## a-InGaZnO4 cooled at a rate of 270 × 10¹² K/s, In atom (with a share of the trapped electrons; neighbours O at 2.04, 2.05, 2.23, 2.35 and 2.49 Å; nearest metal Ga at 3.00 Å; 2.1 Å from the defect) at an O vacancy (charge 0; the missing O was bonded to 2 In and 2 Zn; nearest metals Zn at 1.7 Å, In at 1.9 Å, In at 2.1 Å, Zn at 2.6 Å and Zn at 3.2 Å)
r2SCAN results
remark: such values missed their lab check, which had only other elements; a learned potential made the glass
¹¹⁵In quadrupole coupling C_Q (eQV_zz/h): -342 MHz
quadrupole asymmetry parameter η: 0.49